First-principles data

According to r2SCAN, rhombohedral ordered Ba1.5Ca0.5Pt (space group R3m) has a volume per atom of 42 A^3/atom.